Calculated properties

- hexagonal titanium silicide TiSi<sub>2</sub> [P6<sub>2</sub>22, no. 180], decohesion between adjacent (0001) planes, C40, Ti–Si/Ti–Si cleavage, interplanar distance 2.19 Å at the cut: r2SCAN decohesion stress at 1.05 Å opening without atomic relaxation 19.4 GPa, decohesion stress at 1.4 Å opening without atomic relaxation 11.0 GPa, decohesion stress at 1.9 Å opening without atomic relaxation 4.47 GPa, decohesion stress at 2.6 Å opening without atomic relaxation 1.53 GPa, decohesion stress at 3.6 Å opening without atomic relaxation 0.38 GPa
- cubic gallium phosphide GaP [F-43m, no. 216], substitutional Mg on the Ga site at the P-core 30° Shockley partial, Burgers vector 1/6⟨112⟩, line along ⟨110⟩, glide plane (111), core structure: glide set, with its core atoms paired along the line, one defect per 15.4 Å of line: r2SCAN (remark: this method missed its lab check in Si; includes the potential of a charged line, which depends on the cell) defect–dislocation interaction energy, attraction counted as positive, Fermi energy 0.29 eV above the valence band edge 0.68 eV, defect–dislocation interaction energy, attraction counted as positive, Fermi energy 1 eV above the valence band edge 0.68 eV
- β-Ga<sub>2</sub>O<sub>3</sub> [C2/m, no. 12], lead incorporated on the gallium sublattice (Pb<sub>Ga</sub>), Ga site, CN = 6 (O), d<sub>avg</sub> = 2.00 Å, M = 1 μB (q = 0), 0 μB (q = -1): DD-r2SCAN (remark: one charge is never the lowest (negative U)) ΔQ (0/-1) 2.23 amu^½ Å, largest atom displacement on changing charge state, 0/-1 0.20 Å
- NH<sub>2</sub>* dissociation into NH* and H* on the Si-terminated (112) surface of tetragonal WSi<sub>2</sub> with 7.2 preadsorbed N atoms per nm², lateral cell area: 1.24 nm²: optB88-vdW//rev-vdW-DF2 (remark: not checked against measurements; the surface itself rearranges) energy of reaction with all species adsorbed separately -0.19 eV